Computed values

TaI5 adsorbed on Al-terminated Al3Ta(110) precovered with 5.0 C2H5 per nm², 1.4 nm² cell / RPBE//rev-vdW-DF2 (remark: the same calculation in rev-vdW-DF2 missed its lab check on clean surfaces) / E_ads (negative if bound) 0.46 eV
MoCl₅ adsorbed on fluorinated bixbyite Y₂O₃(111) with 3.1 bridging F per nm², non-dissociative adsorption, θ = 0.52 nm⁻² / HSE06-D3//r2SCAN+rVV10 (remark: not checked against measurements) / adsorption energy E_ads (negative = exothermic) -3.53 eV
SiMe3(NMe2) adsorbed on bare IrO2(110), coverage 0.83 per nm², intact / vdW-DF2 (remark: the same calculation in r2SCAN+rVV10 missed its lab check; distant slab atoms move, so it may depend on the cell's size; the thin slab distorts; at best metastable, as a reacted form is lower in r2SCAN+rVV10) / adsorption energy E_ads (negative = exothermic) -1.97 eV
Al(NMe2)3 adsorbed on Si(111), with one H on each top Si atom, non-dissociative adsorption, θ = 0.87 nm⁻² / rev-vdW-DF2//r2SCAN+rVV10 (remark: not checked against measurements; counts from the monomer, though the vapour can be largely dimers) / adsorption energy E_ads (negative = exothermic) -0.62 eV
RuO4 adsorbed on bare MgO(100), coverage 0.71 per nm², intact / r2SCAN+rVV10 (remark: not checked against measurements; the gap nearly closes, so it's sensitive to the cell and method) / adsorption energy E_ads (negative = exothermic) -1.04 eV
AlH(CH₃)₂ adsorbed on Al-terminated RuAl(100) precovered with 13.0 F per nm², periodic surface cell of 1.07 square nanometres / rev-vdW-DF2 (remark: this method missed its lab check on clean surfaces; the surface itself rearranges) / E_ads (negative if bound) -1.68 eV
atomic Cl adsorbed on Al/Cu-terminated η2-CuAl(001) (axes b < c < a) / r2SCAN+rVV10//rev-vdW-DF2 (remark: the same calculation in rev-vdW-DF2 missed its lab check) / E_ads (negative if bound) -4.11 eV / ΔEf [HCl(g)/H₂(g) reference] -1.84 eV
bare m-HfO₂(1̄11) with adsorbed NH, non-dissociative adsorption, θ = 0.76 nm⁻² / rev-vdW-DF2//r2SCAN+rVV10 (remark: not checked against measurements) / adsorption energy E_ads (negative = exothermic) -2.54 eV